DFT results

Within r2SCAN meta-GGA, cubic CoTi (space group Pm3̄m) (remark: doubtful) is found to have a magnetization M of 0.42 μ_B/atom. Within PET-MAD-S 1.6 (machine-learned potential), Mg3ZnSeSTe2 (space group Pm) (2 + 2 superlattice) is found to have an incompressibility of 45 GPa.